Task: estimate the r2SCAN+rVV10 result for monoclinic YCrNbO7 (P2_1/c, no. 14).
Answer: volume 13.7 Å³/atom

Task: estimate the r2SCAN+rVV10 result for monoclinic Cu2SnPS4F (P2_1/c, no. 14).
Answer: volume 18.6 Å³/atom

Q: What does r2SCAN+rVV10 give for trigonal Th2PaAuAs2 (P-3m1, no. 164) (NSP calculation)?
A: The volume is 26.3 Å³/atom.

Task: estimate the r2SCAN+rVV10 result for triclinic Na6P4O10·4H2O (P-1, no. 2).
Answer: bulk elastic modulus 44 GPa

Task: estimate the r²SCAN result for YMo5 (P21/c).
Answer: formation energy 0.06 eV atom⁻¹

Q: What does r²SCAN give for monoclinic Ti2Mo3Al5 (P2_1/m, no. 11)?
A: The net magnetization is 0.00 μ_B/atom.

Task: estimate the GGA-PBEsol result for cubic Sc16IrZnGa6Al8 (Fm-3m, no. 225).
Answer: net magnetization 0.00 μ_B/atom

Task: estimate the r²SCAN result for monoclinic FeMoO4F (C2/c, no. 15).
Answer: largest atomic magnetic moment 3.91 μB, μ_0M 0.00 T and min(E_non-FM) − E_FM -104 meV per magnetic atom